monoclinic AuSbCl$_{7}$ (C2, #5) by r2SCAN+D4 → density 3.55 g/cm³, energy above competing phases 14 meV/atom
cubic PtBa$_{6}$Te$_{8}$ (Fm$\bar{3}$m, #225) by r2SCAN+rVV10 → density 5.18 g/cm³, energy above competing phases 192 meV/atom, cohesive energy 4.22 eV/atom
monoclinic InCsSb$_{2}$ (C2/m, #12) by r2SCAN+rVV10 → density 5.28 g/cm³, energy above competing phases 16 meV/atom, cohesive energy 2.70 eV/atom
trigonal Cu$_{3}$CsSe$_{2}$ (P$\bar{3}$m1, #164) by r2SCAN+rVV10 → density 4.67 g/cm³, energy above competing phases 79 meV/atom, cohesive energy 3.58 eV/atom
BeB4O4N2 (C222) by r2SCAN → density 3.36 g/cm³, cohesive energy 6.59 eV/atom
orthorhombic PbI$_{2}$ (Cmmm, #65) by PBE → density 5.37 g/cm³, energy above competing phases 115 meV/atom, cohesive energy 2.41 eV/atom; vs measured: PbI2 (P-3m1): cohesive energy = 2.031 eV per atom (298 K); PbI2 (hexagonal, layered, P-3m1): density = 6.2 g/cm³
cubic InTiPd$_{2}$ (Fm$\bar{3}$m, #225) by r2SCAN → density 9.51 g/cm³, energy above competing phases -26 meV/atom, cohesive energy 4.44 eV/atom, states at Fermi level 0.84 per eV per atom
tetragonal W$_{2}$Al$_{2}$O$_{9}$ (I4/m, #87) by r2SCAN → density 3.55 g/cm³, energy above competing phases 127 meV/atom, cohesive energy 6.31 eV/atom
cubic Ru$_{3}$TaB (Pm$\bar{3}$m, #221) by PBE → density 12.23 g/cm³, energy above competing phases 71 meV/atom, cohesive energy 7.25 eV/atom, states at Fermi level 0.27 per eV per atom
As1 Li2 Rb1 S4 (I4̄2m) by r2SCAN+rVV10 → density 2.72 g/cm³, energy above competing phases -1 meV/atom, cohesive energy 3.42 eV/atom
monoclinic AlCaSiN$_{3}$ (Pc, #7) by r2SCAN → density 3.24 g/cm³, energy above competing phases 57 meV/atom, cohesive energy 5.59 eV/atom; vs measured: AlCaSiN3 (Cmc21): density = 3.26 g/cm³ (Eu2+-activated phosphor)
monoclinic Mn$_{2}$NiNaO$_{6}$ (C2/m, #12) by r2SCAN+U → density 4.00 g/cm³
cubic VNa$_{3}$Se$_{4}$ (I$\bar{4}$3m, #217) by PBE → density 3.58 g/cm³, energy above competing phases -26 meV/atom, cohesive energy 3.29 eV/atom
monoclinic TcFeRbO$_{5}$ (C2/m, #12) by r2SCAN+U → density 4.60 g/cm³, energy above competing phases 158 meV/atom
K2NiF4-type ZnRb$_{2}$F$_{4}$ (I4/mmm, #139) by r2SCAN → density 4.44 g/cm³, energy above competing phases -12 meV/atom, cohesive energy 3.78 eV/atom
monoclinic Pt$_{3}$Y$_{2}$Si (P2$_{1}$, #4) by r2SCAN → density 11.37 g/cm³, energy above competing phases 37 meV/atom, cohesive energy 6.26 eV/atom, states at Fermi level 0.26 per eV per atom